Within r²SCAN ΔSCF on r²SCAN+rVV10 geometries, a surface C atom (bonded to 3 H, and to O of the adsorbate; 1.3 Å below the adsorbate-free surface's top heavy atom) beside reacted O2 (turned into CH3O2 (with CH3 from the slab, on Si)) on α-cristobalite SiO2(101) with 2.4 OSiMe3 and 2.4 OH per nm² (coverage 0.61 per nm²) (remark: its lab check passed, but had no case like this; one of several forms of this termination; other products may be lower) is found to have an E_B(C 1s) (adsorbate-free surface E_vac = 0, calibrated to one experimental line) of 291.47 eV.

A C atom (bonded to 2 O and C, and to O of the surface) of intact adsorbed CF3COOH on amorphous HfO₂ with 6.7 OH groups/nm² (adsorbed at an areal density of 0.84/nm²) was studied in r²SCAN ΔSCF on r²SCAN+rVV10 geometries (remark: its lab check passed, but had no case like this; one small patch, and a learned potential made the glass; at best metastable, as a reacted form is lower; a bond of the surface opens), where its E_B(C 1s) (adsorbate-free surface E_vac = 0, calibrated to one experimental line) equals 294.01 eV.